DFT results

Formula	Symmetry	Case	Functional	Remark	Result
monoclinic C$_{10}$H$_4$F$_3$NO$_2$S	P2$_1$/c	at 6 GPa	HSE06+D3(BJ)	-	calculated minimum vertical band gap 3.642 eV
MoPdNi2Ge2	P4mm	-	MACE-MPA-0 (machine-learned potential)	-	softest optical mode frequency at q = 0 (negative if unstable) 93.71 cm^-1
Ta7Ge	Pm-3	-	hybrid DFT (HSE06)	-	electronic density of states near the Fermi level (within about 0.2 eV) 0.574 states/eV per atom; Hill shear modulus 103.8 GPa; aggregate Young's modulus Y (VRH) 265.6 GPa; C$_{11}$ 356.9 GPa; C$_{12}$ 122.7 GPa; C$_{44}$ 95.75 GPa
trigonal TiNi$_2$Si$_6$	P-3m1	-	DFT (LDA)	doubtful: it includes the strain energy of another functional's geometry	ΔH$_f$ -0.41 eV per atom
tetragonal CaPtPdGe$_2$	I-4m2	-	DFT (PBEsol)	-	ΔH$_f$ -0.76 eV per atom
tetragonal ScSb$_2$	P4/nmm	-	DFT (PBEsol)	-	electronic density of states near the Fermi level (within about 0.4 eV) 0.589 states/eV per atom; Hill shear modulus 27.93 GPa; aggregate Young's modulus Y (VRH) 74.28 GPa; C$_{11}$ 114.2 GPa; C$_{12}$ 73.56 GPa; C$_{13}$ 37.42 GPa
trigonal Pb$_5$SnSe$_6$	P-3m1	uniaxially strained by +3% along [0001]	DFT (r2SCAN)	-	strain energy E$_s$ 4.086 meV atom⁻¹; uniaxial stress (tension positive) 1.554 GPa
triclinic C$_8$H$_7$ClO$_2$Ru	P-1	(001) plane strained biaxially by +3%	HSE06+D3(BJ)	-	calculated bandgap energy 4.00 eV
tetragonal LuInAl$_2$O$_6$	P4/mmm	-	SevenNet-l3i5 (machine-learned potential)	without LO-TO splitting	highest optical phonon frequency at Γ 843 cm^-1
orthorhombic Ba$_3$GeAlSn$_2$	Imm2	-	r2SCAN+D3(BJ)	-	calculated bandgap energy 0.00 eV
NiGeO3	R-3	R-3 order with 62% unlike pairs	Hartree-Fock	not the ground state	highest spin moment of any atom 1.891 Bohr magnetons
YNi3B2	P6/mmm	on the lattice of YRh3B2	DFT (LDA)	-	magnetic moment 0.00 μB/atom